DFT results

Q: What does HSE06 on r2SCAN+rVV10 geometries give for monolayer HfS2 on a polar monolayer of CuInP2Se6 (√3×√3 on 1×1 cells, rotated by 30°, the polar layer strained to fit, the polar layer's dipole away from HfS2, which lies on its side without the Cu) (remark: not checked against measurements)?
A: The valence band maximum relative to the vacuum above (at Γ in the supercell's folded zone) is -6.250 eV, the share of the valence band maximum on layer 1 from the bottom is 100 %, the share of the valence band maximum on layer 2 from the bottom is 0.00 %, the conduction band minimum relative to the vacuum above (at M in the supercell's folded zone) is -4.942 eV, the share of the conduction band minimum on layer 1 from the bottom is 1 % and the share of the conduction band minimum on layer 2 from the bottom is 99 %.

Task: estimate the HSE06 on r2SCAN+rVV10 geometries result for monolayer PtS2 on a polar monolayer of α-In2Se3-type Ga2Te3 (2×2 on √3×√3 cells, rotated by 30°, the polar layer strained to fit, the polar layer's dipole towards PtS2, which lies on its fourfold side) (remark: not checked against measurements).
Answer: valence band maximum relative to the vacuum above (at 0.47 of the way from Γ to K in the supercell's folded zone) -4.721 eV, share of the valence band maximum on layer 1 from the bottom 100 %, share of the valence band maximum on layer 2 from the bottom 0.00 %, conduction band minimum relative to the vacuum above (at M in the supercell's folded zone) -4.352 eV, share of the conduction band minimum on layer 1 from the bottom 3 % and share of the conduction band minimum on layer 2 from the bottom 97 %

Task: estimate the rev-vdW-DF2 result for a bilayer of H-WSeTe (Se-W-Te from the bottom) in AbA BaB stacking (sites labeled bottom to top, uppercase for anions and lowercase for cations) (remark: not checked against measurements).
Answer: valence band maximum relative to the vacuum above -4.259 eV and conduction band minimum relative to the vacuum above -3.414 eV

Task: estimate the LDA result for PtSSe stacked AbC AcB on a ZrS2 layer, its Se side down and S side up (Se-Pt-S) (bottom-up stacking notation, uppercase anions, strained into a commensurate 1×1 cell) (remark: not checked against measurements).
Answer: valence band maximum relative to the vacuum above -6.519 eV and conduction band minimum relative to the vacuum above -6.203 eV

Q: What does rev-vdW-DF2 with spin-orbit coupling give for SnSSe stacked AbC AcB on a ZrSe2 layer, its Se side down and S side up (Se-Sn-S) (bottom-up stacking notation, uppercase anions, strained into a commensurate 1×1 cell) (remark: not checked against measurements)?
A: The valence band maximum relative to the vacuum above (at Γ) is -5.851 eV, the share of the valence band maximum on layer 1 from the bottom is 98 %, the share of the valence band maximum on layer 2 from the bottom is 2 %, the conduction band minimum relative to the vacuum above (at M) is -5.657 eV, the share of the conduction band minimum on layer 1 from the bottom is 4 % and the share of the conduction band minimum on layer 2 from the bottom is 96 %.

Task: estimate the rev-vdW-DF2 result for a van der Waals homobilayer of CdCl2 (twist angle θ = 0°, AbC BcA stacking) (sites labeled bottom to top, uppercase for anions and lowercase for cations) (remark: not checked against measurements).
Answer: valence band maximum relative to the vacuum above -8.104 eV and conduction band minimum relative to the vacuum above -4.473 eV

Q: What does rev-vdW-DF2 with spin-orbit coupling give for ZrSSe (Se-Zr-S upward) stacked on GaSe in the AbbA CbA configuration (bottom-up stacking notation, uppercase anions, strained into a commensurate 1×1 cell) (remark: not checked against measurements)?
A: The valence band maximum relative to the vacuum above (at 0.14 of the way from Γ to K) is -5.853 eV, the share of the valence band maximum on layer 1 from the bottom is 79 %, the share of the valence band maximum on layer 2 from the bottom is 21 %, the conduction band minimum relative to the vacuum above (at M) is -5.317 eV, the share of the conduction band minimum on layer 1 from the bottom is 1 % and the share of the conduction band minimum on layer 2 from the bottom is 99 %.

Q: What does HSE06 on r2SCAN+rVV10 geometries give for parallel-stacked bilayer GaSe in the AbbA BccB configuration (in-plane lattice strained -4% along both axes, site letters run upward, cations lowercase and anions uppercase) (remark: not checked against measurements)?
A: The valence band maximum relative to the vacuum above (at 0.20 of the way from Γ to K) is -6.250 eV, the share of the valence band maximum on layer 1 from the bottom is 49 %, the share of the valence band maximum on layer 2 from the bottom is 51 %, the conduction band minimum relative to the vacuum above (at K) is -3.380 eV, the share of the conduction band minimum on layer 1 from the bottom is 98 % and the share of the conduction band minimum on layer 2 from the bottom is 2 %.

Q: What does HSE06 on r2SCAN+rVV10 geometries give for a van der Waals heterostructure of monolayer GaSe on polar monolayer In2Te3 (α-In2Se3 structure) ((2×2)/(√3×√3)R30° supercell, polar layer strained to match, polarization pointing away from GaSe on its octahedral side) (remark: not checked against measurements)?
A: The valence band maximum relative to the vacuum above (at 0.43 of the way from Γ to K in the supercell's folded zone) is -5.929 eV, the share of the valence band maximum on layer 1 from the bottom is 100 %, the share of the valence band maximum on layer 2 from the bottom is 0.00 %, the conduction band minimum relative to the vacuum above (at Γ in the supercell's folded zone) is -4.600 eV, the share of the conduction band minimum on layer 1 from the bottom is 96 % and the share of the conduction band minimum on layer 2 from the bottom is 4 %.

Task: estimate the PBEsol result for a single layer of NbOI2-structured TaOFCl with Cl and F alternating on the bridging sites and the metal atoms paired across Cl (structure relaxed starting from a polar configuration) (remark: not checked against measurements; it has no polar well).
Answer: valence band maximum relative to the vacuum above -5.246 eV and conduction band minimum relative to the vacuum above -4.583 eV

Q: What does HSE06 on r2SCAN+rVV10 geometries give for a bilayer of GaSe-type GaInS2 (S-Ga-In-S from the bottom) on ZrS2 in AbC AccA stacking (bottom-up stacking notation, uppercase anions, strained into a commensurate 1×1 cell) (remark: not checked against measurements)?
A: The valence band maximum relative to the vacuum above (at 0.21 of the way from Γ to K) is -7.087 eV, the share of the valence band maximum on layer 1 from the bottom is 11 %, the share of the valence band maximum on layer 2 from the bottom is 89 %, the conduction band minimum relative to the vacuum above (at M) is -5.534 eV, the share of the conduction band minimum on layer 1 from the bottom is 99 % and the share of the conduction band minimum on layer 2 from the bottom is 1 %.

Q: What does rev-vdW-DF2 with spin-orbit coupling give for bilayer WSSe with the Se–Se interface (S–W–Se/Se–W–S) and AbA BcB stacking (in-plane lattice strained +2% along both axes, site letters run upward, cations lowercase and anions uppercase) (remark: not checked against measurements)?
A: The valence band maximum relative to the vacuum above (at Γ) is -5.744 eV, the share of the valence band maximum on layer 1 from the bottom is 44 %, the share of the valence band maximum on layer 2 from the bottom is 56 %, the conduction band minimum relative to the vacuum above (at K) is -4.659 eV, the share of the conduction band minimum on layer 1 from the bottom is 99 % and the share of the conduction band minimum on layer 2 from the bottom is 1 %.